GaAl3N4 (Cm), Ge substituting for Ga (site 1 of 2), 1 in 4 | PET-OMat-S (machine-learned potential) | substitutional energy 1.42 eV
Al2MgO4 (I4_1/amd, #141), Sb_{Mg} center, 1 out of 4 | DFT (PBE) | substitutional energy 8.15 eV
AgAl2Co (P4/mmm, #123), Zn_{Al} center, 1 out of 16 | DFT (PBEsol) | substitutional energy 0.49 eV
Al3As2P (Imm2, #44), Ge_{As} center, 1 out of 10 | PET-MAD-S 1.6 (machine-learned potential) | substitutional energy 2.12 eV